According to DFT-r2SCAN, Sr₃MgGe₂O₈ [P-3m1] has a volume of 14 Å³ per atom.
According to DFT-r2SCAN, Sc₂Mg₂Ag₃ [R-3m] has a mean Bader basin volume (Sc) of 12.9 Å³, a mean Bader basin volume (Mg) of 8.8 Å³ and a mean Bader basin volume (Ag) of 33.4 Å³.
According to r2SCAN+rVV10, NaInSnSe₄ [I-4] has a field gradient Vzz (Na) of 0.75 ×10²¹ V/m², a field gradient's asymmetry (Na) of 0.00, a quadrupole coupling size (Na) of 1.89 MHz, a highest NQR line (Na) of 0.943 MHz, a field gradient Vzz (In) of 3.01 ×10²¹ V/m² and a field gradient's asymmetry (In) of 0.00.
According to r2SCAN+rVV10, ordered Cs₀.₅K₀.₅AuTe [P-3m1] has a states at Fermi level with spin-orbit coupling of 0.02 per eV per atom.
According to DFT-r2SCAN, MnCoIrGa [F-43m] has a mean Bader basin volume (Mn) of 9.9 Å³, a mean Bader basin volume (Co) of 11.8 Å³, a mean Bader basin volume (Ir) of 19.7 Å³ and a mean Bader basin volume (Ga) of 11.1 Å³.
According to DFT-r2SCAN, LaNi2In5 [Immm] has a plasma frequency of 4.49 eV, a rms Fermi velocity of 6.95 ×10⁵ m/s, a resistivity times mean free path of 17.8 ×10⁻¹⁶ Ω m², a lowest plasma frequency of 3.88 eV, a highest plasma frequency of 4.78 eV and a resistivity times mean free path along best axis of 15.8 ×10⁻¹⁶ Ω m².
At the r2SCAN+U level, BaLaFe₂O₆ [P4/mmm] shows a largest spin moment within a sphere of 3.74 μB.
According to r2SCAN+U, Na₅CoF₈ [Cmmm] has an electrons per atom (filled shells, Co 3d) of 6.6, a band centre from the valence band top (filled shells, Co 3d) of -4.20 eV, an electrons per atom (filled shells, F 2p) of 5.8 and a band centre from the valence band top (filled shells, F 2p) of -1.57 eV.
According to r2SCAN+rVV10, BeIBr [Ima2] has a volume of 31 Å³ per atom.
According to DFT-r2SCAN, Ni₂PdBi₄ [C2/m] has a width of hyperbolic range of 0.00 eV and a mean interband ε2 from 800 to 2500 nm of 52.
According to DFT-HSE06, CH₄O₂N₂ [P2₁2₁2₁] has a calculated band gap of 7.2 eV.
At the DFT-r2SCAN level, TaAl₁₂ [Im-3] (remark: metallic, and in good metals electrons carry most of the heat) shows a bulk over shear modulus of 2.97, a longitudinal sound speed of 5.65 km/s, a transverse sound speed of 2.73 km/s, a mean sound speed of 3.06 km/s, a Debye temperature of 355 K and a minimum lattice thermal conductivity of 0.93 W/(m K).